Crystal & Symmetry & Method & Remark & Result \\
\hline
MnFe$_2$Ga$_3$ & #65 & DFT-r2SCAN & - & elastic constant (C11) 177 GPa; elastic constant (C12) 120 GPa; elastic constant (C13) 92.8 GPa; elastic constant (C22) 189 GPa; elastic constant (C23) 80.9 GPa; elastic constant (C33) 194 GPa \\
TiPdAu$_6$ & #12 & DFT-r2SCAN & - & elastic constant (C44) 36.1 GPa; elastic constant (C55) 30.3 GPa; elastic constant (C66) 59.5 GPa; elastic constant (C15) -12.5 GPa; elastic constant (C25) 8.0 GPa; elastic constant (C35) 15.8 GPa \\
NbVO$_4$ & #20 & r2SCAN+U & elastically unstable & elastic constant (C44) 31.3 GPa; elastic constant (C55) 29.9 GPa; elastic constant (C66) -8.6 GPa \\
Y$_2$Co$_2$Ag & #65 & DFT-r2SCAN & - & elastic constant (C44) 18.0 GPa; elastic constant (C55) 45.1 GPa; elastic constant (C66) 18.1 GPa \\
MgTiAl$_2$ & #123 & DFT-r2SCAN & - & elastic constant (C11) 175 GPa; elastic constant (C12) 33.2 GPa; elastic constant (C13) 53.3 GPa; elastic constant (C33) 165 GPa; elastic constant (C44) 88.8 GPa; elastic constant (C66) 84.7 GPa \\
Ca$_4$PdIn & #15 & DFT-r2SCAN & elastically unstable & elastic constant (C11) 60.0 GPa; elastic constant (C12) 18.6 GPa; elastic constant (C13) 17.1 GPa; elastic constant (C22) 51.9 GPa; elastic constant (C23) 21.1 GPa; elastic constant (C33) 47.7 GPa \\
Ga$_2$Ti$_7$O$_6$ & #12 & DFT-r2SCAN & - & elastic constant (C11) 354 GPa; elastic constant (C12) 92.5 GPa; elastic constant (C13) 122 GPa; elastic constant (C22) 317 GPa; elastic constant (C23) 114 GPa; elastic constant (C33) 290 GPa \\
Bi2SnS4 & Pnma & r2SCAN+rVV10 & - & elastic constant (C44) 30.0 GPa; elastic constant (C55) 18.5 GPa; elastic constant (C66) 18.7 GPa \\
La$_3$FeSn & #221 & DFT-r2SCAN & - & elastic constant (C11) 92.4 GPa; elastic constant (C12) 38.5 GPa; elastic constant (C44) 39.5 GPa \\
Rb2NaFeF6 & Fm-3m & r2SCAN+U & - & elastic constant (C11) 88.6 GPa; elastic constant (C12) 27.4 GPa; elastic constant (C44) 27.0 GPa \\
Zr$_4$IrPd$_3$ & #6 & DFT-r2SCAN & - & elastic constant (C11) 205 GPa; elastic constant (C12) 148 GPa; elastic constant (C13) 138 GPa; elastic constant (C22) 225 GPa; elastic constant (C23) 128 GPa; elastic constant (C33) 154 GPa \\
Pd$_5$In & #65 & DFT-r2SCAN & - & elastic constant (C11) 209 GPa; elastic constant (C12) 154 GPa; elastic constant (C13) 143 GPa; elastic constant (C22) 201 GPa; elastic constant (C23) 159 GPa; elastic constant (C33) 200 GPa \\
La$_3$FeSn$_3$ & #12 & DFT-r2SCAN & - & elastic constant (C11) 106 GPa; elastic constant (C12) 39.2 GPa; elastic constant (C13) 25.2 GPa; elastic constant (C22) 111 GPa; elastic constant (C23) 44.4 GPa; elastic constant (C33) 113 GPa \\
C$_8$H$_{16}$Au$_2$N$_8$Ni & #12 & r2SCAN+rVV10 & - & elastic constant (C46) -1.1 GPa \\
Mn$_3$V$_2$Si$_3$O$_{12}$ & #2 & r2SCAN+U & - & elastic constant (C45) -6.5 GPa; elastic constant (C46) -1.8 GPa; elastic constant (C56) 0.7 GPa \\
PdAlO2 & P63/mmc & DFT-r2SCAN & - & elastic constant (C11) 358 GPa; elastic constant (C12) 112 GPa; elastic constant (C13) 79.0 GPa; elastic constant (C33) 657 GPa; elastic constant (C44) 55.2 GPa \\